Calculations on the neutral Al vacancy (VAl) (site 1 of 6) in Al12Mo2NbTa [Pmmm] (32-atom cell, from the pure elements) with r2SCAN yield a ΔEf of 0.22 eV.
With PBE+D3(BJ), we obtain for neutral interstitial Te (Te(i)) in ZrTe2 (zirconium(IV) telluride) [P-3m1] (27-atom cell) an electronic DOS in a window of about ±0.4 eV centered on the Fermi energy of 0.474 states/eV per atom.
Calculations on Cd3BaO4 [Pm-3m] with PBE (remark: doubtful) yield an electronic DOS in a window of about ±0.4 eV centered on the Fermi energy of 0.117 states/eV per atom.
Calculations on C15 Ir2Sr with PBEsol (remark: doubtful: the average over energy may be far from the value at the Fermi level itself, and can even change the other way) yield an electronic DOS in a window of about ±0.4 eV centered on the Fermi energy of 0.958 states/eV per atom.
With r2SCAN, we obtain for VMo2WS6O2 [Cm] (remark: doubtful: it includes the strain energy of another functional's geometry) an enthalpy of mixing ΔH_mix from the Cm end members WMo2VS8 and WMo2VO8 of 33.12 meV atom⁻¹.
With PBE, we obtain for a Ga-on-W substitution (GaW) in a sheet of ordered W0.5Mo0.5S2 (25% Ga) (remark: doubtful: the moment doesn't fit the electron count, so bands are partly filled on this k-mesh) a net magnetic moment of the simulation cell (spin only) of 0.581 Bohr magnetons and a largest single-site spin moment (m_max) of 0.089 Bohr magnetons.
With PBE, we obtain for the (11-20) surface of ordered Hg0.5Zn0.5S [P3m1] (8.0 Å film) a valence band maximum below the vacuum level of 5.95 eV.
With PBE, we obtain for a Hf-on-W substitution (HfW) in ordered W0.5Mo0.5N [P-3m1] (1 in 9) an electronic DOS in a window of about ±0.4 eV centered on the Fermi energy of 0.431 states/eV per atom.
Calculations on NbTaNa2O6 [R3] with SevenNet-l3i5 (machine-learned potential) yield a C44 of 41.61 GPa, a highest Γ-point phonon frequency of the simulation cell of 892.0 cm^-1, an isotropic Poisson ratio (VRH) of 0.295, an isotropic aggregate VP of 5.655 km s⁻¹, a transverse wave speed cT in a polycrystalline solid of 3.048 km s⁻¹ and a θD from the mean sound velocity of 437.7 K.
Calculations on InAlSc4Y2N8 [P-1] with LDA yield a harmonic average of the effective mass of holes over crystal directions of 0.465 m₀.
With PBE, we obtain for the (1 0 0) surface of ordered Hf0.5Ti0.5O2 [C2/m] (10.0 Å film) an electron affinity of 3.96 eV.
With PET-MAD-S 1.6+D3(BJ) (machine-learned potential), we obtain for MgCd2Te3 [I-4m2] an average volume per atom of 34.0 A^3/atom.
Calculations on the (10-10) surface of Al4Li5 [P-3m1] (15.4 Å film) with PBE yield an E_vac − EF of 3.09 eV.
Calculations on ordered Si0.25Ge0.75O2 [P3] with PBE yield a harmonic average of the effective mass of holes over crystal directions of 2.369 m₀.
Calculations on the (11-20) surface of Al2AgNi [R-3m] (8.4 Å film) with PBE yield an electronic DOS in a window of about ±0.2 eV centered on the Fermi energy of 0.520 states/eV per atom.
With LAK, we obtain for Sr3P4 [Fdd2] (remark: doubtful: it includes the strain energy of another functional's geometry) an E_f of -1.10 eV/atom.